compound & symmetry & method & remark & enthalpy of formation [eV per atom] \\
\hline
tetragonal In4AlN5 & I-4m2 & DFT-LDA & doubtful: it includes the strain energy of another functional's geometry & -0.5 \\